GGA-PBEsol gives the (11-20) surface of BaRhCu2 (R-3m) (6.4 Å film) a density of states within about 0.2 eV of the Fermi level of 0.680 states/eV per atom.
GGA-PBEsol predicts that a (10-11)-oriented surface of AgCu2Sn4 (R-3m) (d_slab = 11.2 Å) (remark: doubtful) has a density of states within about 0.2 eV of the Fermi level of 0.434 states/eV per atom.
HSE03 gives a slab model of the (100) surface of Ca2GeNi2 (film thickness ~9 Å, plane indexed on the ordered lattice, Li replacing the outermost Ca atoms) a density of states within about 0.2 eV of the Fermi level of 0.473 states/eV per atom.
GGA-PBEsol gives a (010)-oriented surface of N2NbY (Pnma) (d_slab = 4.9 Å) a density of states within about 0.2 eV of the Fermi level of 0.636 states/eV per atom.
r²SCAN gives a (001)-oriented surface of CuZr8 (I4/mmm) (d_slab = 4.2 Å) a density of states within about 0.2 eV of the Fermi level of 0.991 states/eV per atom.
r²SCAN gives a (100)-oriented surface of Al9Nb2Ta (C2/m) (d_slab = 8.5 Å) a density of states within about 0.2 eV of the Fermi level of 0.740 states/eV per atom.
r2SCAN+rVV10 gives the (100) surface of CaNi2P4 (Fddd) (3.8 Å film) a density of states within about 0.2 eV of the Fermi level of 0.318 states/eV per atom.
HSE predicts that BaGa2Ni2 (I4/mmm) has a density of states within about 0.2 eV of the Fermi level of 0.484 states/eV per atom.
GGA-PBEsol predicts that FeGa2Al6 (P-62m) has a density of states within about 0.2 eV of the Fermi level of 0.295 states/eV per atom, a spin polarisation near the Fermi level of 8.39 %, a shear modulus (Hill average) of 47.65 GPa, a Young's modulus (Hill average) of 121.7 GPa, an elastic constant C11 of 177.2 GPa and an elastic constant C12 of 62.13 GPa.
r²SCAN predicts that a (11-20)-oriented surface of Co4NiPd (P-6m2) (d_slab = 6.3 Å) has a density of states within about 0.2 eV of the Fermi level of 0.759 states/eV per atom, a spin polarisation near the Fermi level of -63.21 % and a largest spin moment on one atom of 2.161 μB.
optPBE-vdW gives Ir4NiRh5 (P4/mmm) a density of states within about 0.2 eV of the Fermi level of 1.273 states/eV per atom and a largest spin moment on one atom of 0.000 μB.
GGA-PBEsol gives a (100)-oriented surface of AgCl6InRb (C2) (d_slab = 6.9 Å) a density of states within about 0.2 eV of the Fermi level of 0.608 states/eV per atom.
HSE gives CuGe2IrLa (I-4m2) a density of states within about 0.2 eV of the Fermi level of 0.426 states/eV per atom.
HSE gives Hf4In5Mg (P4/mmm) a density of states within about 0.2 eV of the Fermi level of 0.397 states/eV per atom.
r²SCAN gives a (10-10)-oriented surface of GeMn3Sc2 (P63/mmc) (d_slab = 8.5 Å) a density of states within about 0.2 eV of the Fermi level of 1.033 states/eV per atom, a spin polarisation near the Fermi level of -14.66 % and a largest spin moment on one atom of 3.791 μB.
r²SCAN gives a (010)-oriented surface of HfN2Ti2 (Immm) (d_slab = 8.2 Å) a density of states within about 0.2 eV of the Fermi level of 0.508 states/eV per atom.